Simulation summary

r²SCAN run on PtCu4Au (space group Pmmm) finished: electrons per atom (filled shells, Pt 5d) = 9.2, band centre from the Fermi level (filled shells, Pt 5d) = -3.13 eV, electrons per atom (filled shells, Cu 3d) = 9.8, band centre from the Fermi level (filled shells, Cu 3d) = -2.60 eV, electrons per atom (filled shells, Au 5d) = 9.7, band centre from the Fermi level (filled shells, Au 5d) = -4.99 eV